First-principles data

Calculations on zirconium at the titanium position in cubic MgTiCu4 (F-43m, No. 216) (substitution level 1/4) with HSE (remark: doubtful: it includes the strain energy of another functional's geometry) yield a substitution energy of -0.70 eV.